DFT results

IrPd3Ge4 (Pm)
functional: r2SCAN
bulk modulus: 151 GPa